At the rev-vdW-DF2 level, BaSnO2 (P4mm, no. 99) shows a crystal density of 6.533 g/cm^3, an average nearest-neighbor distance of 2.343 Å, a lattice constant a of 4.293 Å, a lattice parameter c of 3.973 Å and an average distance from the Ba site to its 4 nearest neighbors of 2.651 Å.

According to GGA-PBEsol, Mg14WGa (Amm2, no. 38) has a crystal density of 2.992 g/cm^3, an average nearest-neighbor distance of 2.985 Å, a lattice constant a of 10.05 Å, a b of 6.089 Å, a lattice parameter c of 10.77 Å and an average distance from the W site to its 12 nearest neighbors of 3.010 Å.

According to GGA-PBEsol, MnFePtPd9 (P3m1, no. 156) has a crystal density of 12.20 g/cm^3, an average nearest-neighbor distance of 2.691 Å, a lattice constant a of 5.453 Å, a lattice parameter c of 6.682 Å and an average distance from the Pd site to its 12 nearest neighbors of 2.727 Å.

According to r²SCAN+D3(BJ), Sc3B5N8 (P3m1, no. 156) has a crystal density of 3.113 g/cm^3, an average nearest-neighbor distance of 1.756 Å, a lattice constant a of 2.670 Å, a lattice parameter c of 26.01 Å and an avg. 1NN shell distance (Sc site) of 2.097 Å.

At the GGA-PBEsol level, ZnIn2Se4 (Aem2, no. 39) shows a crystal density of 5.502 g/cm^3, an average nearest-neighbor distance of 2.515 Å, a lattice constant a of 8.021 Å, a b of 8.029 Å and a lattice parameter c of 11.45 Å. In the lab, ZnIn2Se4 (defect chalcopyrite, I-4) shows a density of 5.44 g/cm³.

According to PBE+D3(BJ), TiSnTe4 (P3m1, no. 156) has a crystal density of 6.628 g/cm^3, an average nearest-neighbor distance of 2.852 Å, a lattice constant a of 3.923 Å, a lattice parameter c of 12.73 Å and an average distance from the Ti site to its 6 nearest neighbors of 2.788 Å.

According to GGA-PBEsol, KBe2BO3F2 (R32, no. 155) has a crystal density of 2.397 g/cm^3, an average nearest-neighbor distance of 1.598 Å, a lattice constant a of 4.432 Å, a lattice parameter c of 18.80 Å and an average distance from the K site to its 6 nearest neighbors of 2.757 Å. When it is measured, the density is 2.4 g/cm³ (single crystal) and a = 4.427, c = 18.744 Å.

According to GGA-PBE, Zr4Cr2C3N3 (P4mm, no. 99) (AFM, alternating (100) planes) has a crystal density of 6.505 g/cm^3 and an average nearest-neighbor distance of 2.134 Å.